Ru substituting for Ir at the Σ5 (310)[001] symmetric tilt grain boundary in CsCl-type IrAl, one solute atom per 0.85 nm²
functional: DFT (PBEsol)
remark: not checked against measurements
ΔW_sep per solute atom (Rice-Wang), solute at the most stable site of either fracture surface, negative for embrittlement: 0.45 eV